Calculated properties

Formula, Symmetry, observed, Method, Debye temperature from elastic wave velocities [K]
LaPdGaSi, Cmcm, -, DFT-PBEsol, 325.2
Mg4La2PtZn, Amm2, -, DFT-PBEsol, 254.8
Li, I4/mmm, Li (Im-3m): Debye temperature = 344 K (low-temperature value), BLYP, 385.5
Cu3In2, C2/m, -, PET-OMAD-S (machine-learned potential), 261.5